Simulation summary

Task: estimate the r2SCAN meta-GGA result for the Ag–H complex (Ag_Si–H_i) in Si (elemental silicon) (charge -1, Cs symmetry, atom: the defect's H, with 1 Si and 1 Ag as neighbours).
Answer: bond angle Si-H-Ag 114 degrees